DFT results

Calculations on C7H12N2O3 (space group P-1) with r²SCAN+rVV10 yield a heat of formation of -0.4 eV atom⁻¹.